Calculated properties

At the PET-OMat-S (machine-learned potential) level, CoSnO3 [R-3] (-2% uniaxial strain along [0001]) shows an E_strain of 2.127 meV atom⁻¹ and a uniaxial stress (+ tensile, − compressive) of -2.881 GPa.

At the PBEsol level, MoNV2 [P4/nmm, no. 129] shows a volume of 11.4 Å^3/atom.